Compound; Case; Method; Remark; Result
freestanding (010)-oriented brookite (Pbca) TiO2 film 6 cation layers thick; indexed on a 9.2 × 5.4 × 5.1 Å cell, with 5 H2O taken up on each face per 47 Å² cell; r²SCAN+rVV10; not checked against measurements; "deviation of the cation interplanar spacing d_1,2 from its bulk value (planes indexed from the surface, averaged over the two film surfaces) 0.3 %; deviation of the cation interplanar spacing d_2,3 from its bulk value (planes indexed from the surface, averaged over the two film surfaces) 0.2 %; deviation of the cation interplanar spacing d_3,4 from its bulk value (planes indexed from the surface, averaged over the two film surfaces) 0.0 %"
slab model of the orthorhombic Pca21 ZrO2 (011) surface (free-standing, 12 cation layers); polar axis c, with 3 H2O taken up on each face and 1 × (H⁺ taken off on the positive face and H⁺ added on the negative face) per 38 Å² cell; r²SCAN+rVV10; not checked against measurements; "cation layer 1–2 spacing change vs. bulk (layer 1 at the positive polar face) -8.3 %; cation layer 2–3 spacing change vs. bulk (layer 1 at the positive polar face) 1.7 %; cation layer 3–4 spacing change vs. bulk (layer 1 at the positive polar face) -1.5 %; cation layer 5–6 spacing change vs. bulk (layer 1 at the positive polar face) -0.4 %; cation layer 6–7 spacing change vs. bulk (layer 1 at the positive polar face) 0.0 %"
unsupported 8-cation-layer Hf0.5Zr0.5O2 (100) slab cleaved from the tetragonal P42/nmc phase; indexed on a 3.6 × 3.6 × 5.2 Å cell, Hf and Zr in alternate planes, with 1 × (O added as a peroxide) on each face per 37 Å² cell; r²SCAN+rVV10; "not checked against measurements; it may have no barrier to the lower form; only metastable"; "bulk-referenced out-of-plane strain between cation planes 1 and 2 (labeled from the higher-vacuum-level side) -18.4 %; bulk-referenced out-of-plane strain between cation planes 2 and 3 (labeled from the higher-vacuum-level side) 10.7 %; bulk-referenced out-of-plane strain between cation planes 3 and 4 (labeled from the higher-vacuum-level side) -3.9 %; bulk-referenced out-of-plane strain between cation planes 4 and 5 (labeled from the higher-vacuum-level side) 3.5 %; bulk-referenced out-of-plane strain between cation planes 5 and 6 (labeled from the higher-vacuum-level side) -4.1 %; bulk-referenced out-of-plane strain between cation planes 6 and 7 (labeled from the higher-vacuum-level side) 11.3 %"
free-standing 6-cation-layer film of BCT-ZnO (P42/mnm) with (100) faces; indexed on a 5.5 × 5.5 × 3.3 Å cell, 2×1 cell, with 2 H2O taken up on each face per 36 Å² cell; r²SCAN+rVV10; not checked against measurements; "deviation of the cation interplanar spacing d_1,2 from its bulk value (planes indexed from the surface, averaged over the two film surfaces) 1.7 %; deviation of the cation interplanar spacing d_2,3 from its bulk value (planes indexed from the surface, averaged over the two film surfaces) 0.5 %; deviation of the cation interplanar spacing d_3,4 from its bulk value (planes indexed from the surface, averaged over the two film surfaces) 0.2 %"